Computed values

[B3LYP-D4/C-PCM] third transition state in the aqueous oxidation of the Si-Si bond of Si(AsH2)(SiH3)(OH)-SiH3 (a cluster model of silicon with arsenic) by H2O2, 3 further explicit waters, etchant at 1 mol/L, multistep oxidation; at this point: Si-O forms, Si-Si breaks, O-O breaks and 3 H transfers: Si-Si distance (bond to the leaving group) = 2.469 Å, magnitude of the imaginary frequency = 357 cm-1
[B3LYP-D4/C-PCM] first intermediate (INT1) of the F⁻-induced Si-Si bond cleavage in Si(OH)3-SiH2SiH3 (silicon cluster model) in water, 3 further explicit waters, etchant at 1 mol/L, associative path; at this point: adduct: Si-Si distance (bond to the leaving group) = 2.355 Å, Si-F distance (new bond) = 1.779 Å, angle between the new bond and the bond to the leaving group = 86 degrees
[B3LYP-D4/C-PCM] third intermediate in the aqueous cleavage of the Si-Si bond of Si(SiH3)(OH)2-SiH3 (a cluster model of silicon) by HF2⁻, 4 further explicit waters, etchant at 1 mol/L, associative path; at this point: with the bond broken and a new group on the center: Si-Si distance (bond to the leaving group) = 4.028 Å, Si-F distance (new bond) = 1.628 Å, angle between the new bond and the bond to the leaving group = 148 degrees
[B3LYP-D4/C-PCM] first intermediate in the aqueous cleavage of the Si-Si bond of SiH(OH)2-SiH3 (a cluster model of silicon) by HF2⁻ with NH4⁺, 3 further explicit waters, etchant at 1 mol/L, its parts already together, associative path; at this point: adduct: Si-Si distance (bond to the leaving group) = 2.362 Å, Si-F distance (new bond) = 1.791 Å, angle between the new bond and the bond to the leaving group = 87 degrees